Simulation summary

At the B2GP-PLYP-D3(BJ)//ωB97X-D3(BJ) level, gaseous MoOBr⁻ (triplet, anion of: bromooxomolybdenum) (remark: a ground state's spin is unsure) shows a change in electronic energy from triplet to quintet of 0.15 eV.
At the DD-PBE0 on HSE06 geometries level, interstitial C next to interstitial O in diamond cubic Si (Fd-3m) (charge +1, spin 1/2, about Cs symmetry, nucleus: C with 3 Si at 1.79 to 1.82 Å, part of the defect and with the most spin) (remark: sensitive to the k-mesh) shows a spin-up minus spin-down electron count in the atom's Voronoi cell of 0.449 electrons.
At the rev-vdW-DF2 with HSE06 band edges level, an indium-for-titanium substitution (InTi) in anatase titanium(IV) oxide (I41/amd) (atoms exchanged with reservoirs of the pure elements) (remark: not checked against measurements) shows a formation energy for E_F in the middle of the band gap of 6.38 eV and a most stable charge state with the Fermi level at midgap of -1 e.
According to optB88-vdW//r2SCAN+rVV10, the reaction Ru(chd)(CO)3 → Ru(chd)(CO)2* + CO (Ru(chd)(CO)3 = tricarbonyl(1,3-cyclohexadiene)ruthenium) at a full inhibitor layer of acetylacetone (enol) (bound by Hacac + NH2* → C5H7O2* + NH3; 3.4 per nm²), less one molecule per cell, on amorphous Si3N4 with 4.3 NH2 and 4.3 NH per 100 Å² of surface (1.16 nm² periodic slab model) (remark: not checked against measurements; its edge-sharing tetrahedra may be unusually reactive; one patch of a glass that a learned potential made; the slab has a lower form) has a ΔE_r for forming the adsorbed products from the non-interacting reactants of 1.32 eV and a reaction energy including product desorption, relative to the separated reactants of 1.22 eV.
According to optB88-vdW//rev-vdW-DF2, CH2* + O* → CH* + OH* on Ru(0001) (remark: not checked against measurements) has a reaction energy for separately adsorbed reactants and products of 0.12 eV.
According to r2SCAN molecular dynamics, one impact of a neutral 15 eV Ar atom on rearranged form of amorphous SiO2 with F (incident along the normal, on a line that passes 0.56 Å from F 1.4 Å below the top and 0.92 Å from Si 2.3 Å below the top, slab at 0 K, depths below the host's highest atom, negative above it) (remark: one trajectory, not a mean; a learned potential made the glass) has a distance from the projectile to the nearest atom at 72.4 fs of 2.51 angstrom, a distance from the projectile to the nearest atom at 98.1 fs of 2.75 angstrom, a distance from the projectile to the nearest atom at 218.1 fs of 3.23 angstrom, a distance from the projectile to the nearest atom at 344.1 fs of 3.29 angstrom, a distance from the projectile to the nearest atom at 470.1 fs of 3.19 angstrom and a distance from the projectile to the nearest atom at 596.1 fs of 3.48 angstrom.
According to r2SCAN+rVV10, the band of the rock of CH3 bonded to Si (mixed with the antisymmetric Si-C stretch of CH3 bonded to Si; the 3rd highest in wavenumber of 3 such; 2 modes per cell) at the reacting site after the step O-H* + SiMe3(NMe2) → O-SiMe3* + HNMe2 on hydroxylated α-Al2O3(0001), with 15.3 bridging OH per nm² (1.4 nm² cell) (remark: the product may have lower forms) has a weight of the assigned motion in the band of 57 %.
According to LAK on r2SCAN geometries, an O atom (bonded to 1 In and 3 Zn; 3.73 Å from the defect) at an O vacancy holding two H (charge 0; as two H on metals; the missing O was bonded to 3 In and 1 Zn; nearest metals In at 2.1 Å, Zn at 2.1 Å, In at 2.2 Å, In at 2.6 Å and Zn at 2.9 Å) in amorphous indium zinc oxide with an atomic In:Zn ratio of 1:3 (remark: such values missed their lab check; a learned potential made the glass) has a C_Q (e²qQ/h) of ¹⁷O of -3.13 MHz.
At the B3LYP-D4/C-PCM level, the first intermediate in the aqueous cleavage of the Si-O bond of SiF3-OSiH3 (a cluster model of SiO2) by OH⁻ with N(CH3)4⁺ (3 further explicit waters, etchant at 1 mol/L, its parts already together, associative path; at this point: adduct) shows an interatomic distance r(Si-O) for the bond to the departing group of 1.680 angstrom.
At the PBEsol ΔSCF on r2SCAN geometries level, an indium-for-silicon substitution (InSi) in 4H-carborundum (P63mc) (4H polytype, charge -1, on the Si site with 4 C at 1.89 to 1.90 Å, atom: Si with 4 C at 1.83 to 1.91 Å, 3.1 Å from the defect) (remark: such values missed their lab check; the frozen core may make Si's shifts 10 to 20% too large) shows a Si 2p binding energy shift with respect to the corresponding site in the pristine bulk of -0.52 eV and a Si 2p BE shift referenced to the mean over Si sites in the pristine host of -0.50 eV.
At the r2SCAN+rVV10//rev-vdW-DF2 level, the reaction TaCl5* + Al* → TaCl4* + AlCl* on Al-terminated Al3Ta(110) (remark: this method puts whole depositions too far uphill; the program warned about an electronic state) shows a reaction energy for separately adsorbed reactants and products of -0.64 eV.
According to rev-vdW-DF2, MoBr4* + Si* → MoBr3* + SiBr* on Si-terminated tetragonal MoSi2(112) (remark: this method missed its lab check; a lower path, on which other bonds change too, may exist) has a reaction barrier referenced to the separately adsorbed reactants of 0.94 eV.